Computed values

r2SCAN gives CaRu₂SiGe (I4mm, no. 107) a ρλ figure of merit for c-axis transport of 42.60 10⁻¹⁶ Ω m². r2SCAN gives Ti₂TaNbGe₂ (P-4m2, no. 115) a ρλ figure of merit for c-axis transport of 20.85 10⁻¹⁶ Ω m². r2SCAN gives SrMgAuSi2 (I-4m2) a ρλ figure of merit for c-axis transport of 21.70 10⁻¹⁶ Ω m². r2SCAN gives Zr2Se (P4/nmm) a ρλ figure of merit for c-axis transport of 69.69 10⁻¹⁶ Ω m². PBEsol gives ScZr₃Al₂ (P-4m2, no. 115) (lattice parameters set to ScZr₃Sn₂ values) a ρλ figure of merit for c-axis transport of 29.08 10⁻¹⁶ Ω m². r2SCAN gives SrCaRu2Ge2 (P4mm) a ρλ figure of merit for c-axis transport of 154.0 10⁻¹⁶ Ω m². r2SCAN predicts that B11 AgTi (P4/nmm, no. 129) has a ρλ figure of merit for c-axis transport of 19.83 10⁻¹⁶ Ω m². r2SCAN predicts that BaLaZn₄ (P6/mmm, no. 191) has a ρλ figure of merit for c-axis transport of 36.71 10⁻¹⁶ Ω m². r2SCAN gives VTiSi (P4/nmm, no. 129) (lattice parameters set to ZrTiSi values) a ρλ figure of merit for c-axis transport of 22.76 10⁻¹⁶ Ω m². PBEsol gives CaPt2Ge2 (I4/mmm) a ρλ figure of merit for c-axis transport of 13.72 10⁻¹⁶ Ω m². PBEsol predicts that Pt₃In₂Cu (P-3m1, no. 164) (lattice parameters set to Pt₃Ag₂Cu values) has a ρλ figure of merit for c-axis transport of 8.773 10⁻¹⁶ Ω m². r2SCAN gives HfTiZnIn (P4mm, no. 99) a ρλ figure of merit for c-axis transport of 20.07 10⁻¹⁶ Ω m². r2SCAN gives CaAlSi (I4₁md, no. 109) a ρλ figure of merit for c-axis transport of 22.95 10⁻¹⁶ Ω m². PBEsol gives Y₃InN (Pm-3m, no. 221) (+2.25% biaxial strain parallel to (001), zero out-of-plane strain) a ρλ figure of merit for c-axis transport of 24.37 10⁻¹⁶ Ω m², a strain energy per atom of 15.18 meV atom⁻¹ and a mean in-plane stress (negative in compression) of 4.699 GPa. r2SCAN gives Hf3C2 (R3m) a ρλ figure of merit for c-axis transport of 24.12 10⁻¹⁶ Ω m². PBEsol predicts that Zr3CuZn2 (P4mm) has a ρλ figure of merit for c-axis transport of 19.98 10⁻¹⁶ Ω m². PBEsol predicts that W₂Mo (P4/mmm, no. 123) has a ρλ figure of merit for c-axis transport of 6.924 10⁻¹⁶ Ω m². PBEsol predicts that MgZrCu (P4/nmm, no. 129) (lattice parameters set to MgZrAg values) has a ρλ figure of merit for c-axis transport of 18.00 10⁻¹⁶ Ω m². PBEsol predicts that rutile-type ruthenium(IV) oxide has a ρλ figure of merit for c-axis transport of 11.15 10⁻¹⁶ Ω m². r2SCAN predicts that BaMg₂Ge₂ (I4/mmm, no. 139) has a ρλ figure of merit for c-axis transport of 63.55 10⁻¹⁶ Ω m². r2SCAN predicts that Rh₂PdZn₃ (P4/mmm, no. 123) has a ρλ figure of merit for c-axis transport of 14.16 10⁻¹⁶ Ω m². r2SCAN gives Zr₂NbMo₃ (R-3m, no. 166) a ρλ figure of merit for c-axis transport of 14.12 10⁻¹⁶ Ω m². r2SCAN predicts that Ti₃InAl₂ (P4/mmm, no. 123) has a ρλ figure of merit for c-axis transport of 40.67 10⁻¹⁶ Ω m². PBEsol predicts that BaGa₅ (P6/mmm, no. 191) has a ρλ figure of merit for c-axis transport of 26.25 10⁻¹⁶ Ω m².